Simulation summary

the reaction IrH(PF3)4* → Ir(PF3)4* + H* on Ir(111) by optB88-vdW//rev-vdW-DF2 (remark: the same calculation in rev-vdW-DF2 missed its lab check; no saddle, as the path falls straight to the products; further bonds break past the saddle) => peak energy of the proposed reaction pathway with respect to the adsorbed reactant 0.16 eV, maximum energy along the proposed reaction path, relative to the gas-phase reactant -0.73 eV
elementary step SiF2CH3* → SiFCH3* + F* on Si-terminated MoSi2(10-11) (hexagonal phase) by optB88-vdW//rev-vdW-DF2 (remark: the same calculation in rev-vdW-DF2 missed its lab check; no saddle was found on the path) => peak energy of the proposed reaction pathway with respect to the adsorbed reactant 0.00 eV